vdW-DF2 predicts that a neutral interstitial O atom in triclinic Na<sub>2</sub>B<sub>2</sub>Se<sub>7</sub> (P-1) (44-atom cell, from the pure elements) (remark: doubtful: it includes the strain energy of another functional's geometry) has an energy of formation of -1.56 eV.